Calculated properties

VPd3 (space group Fmmm); TPSS; magnetic moment per atom: 0.00 Bohr magnetons per atom
CrPt₂In (space group P4/mmm, No. 123), (001) in-plane biaxial strain of -1.2%; r2SCAN+SOC; magnetic moment per atom: 0.00 Bohr magnetons per atom